As4SnSr3 (Pnma)
functional: r2SCAN+rVV10
mean energy of the filled arsenic 4p states measured from the valence band edge: -2.15 eV